DFT results

GeSiCSn (space group Pmm2) | rSCAN | density of states within about 0.2 eV of the Fermi energy: 0.263 states/eV per atom | Fermi-surface average of vF: 8.583 10⁵ m/s